Computed values

## monoclinic BiSb$_3$Se$_4$Te$_2$ (Pm), freestanding sheet, 1L
r²SCAN+D3(BJ) results
ionization potential: 5.76 eV

## monoclinic Sn$_3$S$_2$Se$_4$ (Cm), freestanding sheet, 2L
PBE+D3(BJ) results
remark: doubtful
ionization potential: 5.84 eV

## W2S3Se (Pm), sheet, 1 layer
rev-vdW-DF2 results
ionization potential: 5.72 eV

## monoclinic PtMnS$_4$ (P2/m), freestanding sheet, 2L
PBE results
ionization potential: 5.77 eV

## ordered Bi2S0.5Se0.5Te2 (C2/m, #12), sheet, 1 monolayer
LDA results
ionization potential: 5.44 eV

## (100)-oriented orthorhombic ordered Ge$_{0.5}$Si$_{0.5}$O$_2$ surface (Cmmm), 12.3 Å thin film
r2SCAN results
ionization potential: 8.46 eV

## (100)-oriented tetragonal SnScSe$_2$I surface (I-4m2), 9.0 Å thin film
PBE results
ionization potential: 5.66 eV

## BN (P-6m2), sheet, 1 layer
rVV10 results
ionization potential: 5.84 eV

## Al5GaN6 (P31m), (10-10) surface, 4.7 Å film
PBE+D3 results
ionization potential: 5.42 eV

## (11-20)-oriented CuPt-ordered In$_{0.5}$Ga$_{0.5}$As surface, 4.2 Å thin film
PBE results
ionization potential: 5.19 eV

## (100)-oriented monoclinic sodium nickel dioxide surface, 5.0 Å thin film
r2SCAN results
ionization potential: 6.40 eV

## monoclinic PtHfS$_4$ (P2/m), freestanding sheet, 1L
r²SCAN+rVV10 results
remark: doubtful: the cell's symmetry or starting geometry may have kept it from a lower structure
ionization potential: 6.30 eV

## (10-10)-oriented wurtzite zinc monosulfide surface, 13.1 Å thin film
PBE results
ionization potential: 5.96 eV
lab value: ZnS (phase not stated): ionisation energy = 7.6 eV

## (11-20)-oriented hexagonal Na$_6$SbBi surface (P-6m2), 5.4 Å thin film
LDA results
ionization potential: 3.15 eV

## trigonal Sn$_3$ZrSe$_8$ (P-3m1), freestanding sheet, 1L
LDA results
ionization potential: 6.08 eV

## (010)-oriented monoclinic ordered AlAs$_{0.75}$Sb$_{0.25}$ surface (Cm), 8.2 Å thin film
r2SCAN results
ionization potential: 5.49 eV

## HfO2 (Pca21), (010) surface, 15.2 Å film
LDA results
ionization potential: 7.40 eV

## ZrTiO4 (P2/c), (001) surface, 10.2 Å film
WC results
ionization potential: 6.11 eV

## monoclinic PTeAsSe$_2$ (Cm), freestanding sheet, 2L
LDA results
remark: doubtful
ionization potential: 4.84 eV

## 2H-MoTe2 (P63/mmc), sheet, 2 layers
rev-vdW-DF2 results
ionization potential: 5.09 eV
lab value: MoTe2 (P63/mmc): ionisation energy = 4.9 eV ((0001) face, photoemission)

## (001)-oriented monoclinic disilver carbonate surface, 4.9 Å thin film
r²SCAN+D3(BJ) results
ionization potential: 5.91 eV

## (010)-oriented monoclinic NbTaO$_5$ surface (P2$_1$/m), 5.8 Å thin film
HSE06@PBE results
ionization potential: 7.44 eV

## monoclinic In$_2$BiSbTe$_6$ (Cm), freestanding sheet, 1L
PBE+D3(BJ) results
remark: doubtful
ionization potential: 5.12 eV

## scandium(III) nitride, (001) surface slab, roughly 11 Å in thickness, outermost Sc sites occupied by In
PBE results
ionization potential: 3.96 eV